Computed values

formula & system & functional & remark & core-level F 1s binding-energy shift relative to F bonded to C in gaseous C4F6, a mean over 3 such atoms [eV] \\
\hline
Al2O3(0001) (α phase, clean surface) & F atom (bonded to C; F-C 1.33 Å; one of 3 alike) of intact adsorbed hexafluorobutadiene, 0.73 nm⁻² coverage & PBEsol ΔSCF on r2SCAN+rVV10 geometries & not checked against measurements & -2.13 \\